First-principles data

Q: What does PET-OMat-S (machine-learned potential) give for a neutral missing K atom in KSbZn (P$\bar{6}$m2, No. 187) (24-atom cell, from the pure elements)?
A: The formation energy E$_{f}$ is 1.64 eV.

Q: What does r²SCAN+rVV10 give for a neutral missing Se atom in K$_{2}$PdSe$_{2}$ (Immm, No. 71) (35-atom cell, from the pure elements)?
A: The formation energy E$_{f}$ is 2.78 eV.